PdSO4 [P42/m] by r2SCAN => energy separation between the two highest valence bands 0.00 eV
Cs₂RbCd₂Br₇ [I4/mmm] by r2SCAN+rVV10 => energy separation between the two highest valence bands 0.00 eV
Pr₂TiO₅ [Pnma] by r2SCAN => energy separation between the two highest valence bands 0.00 eV
Na₃PaO₄ [Fmmm] by r2SCAN => energy separation between the two highest valence bands 0.32 eV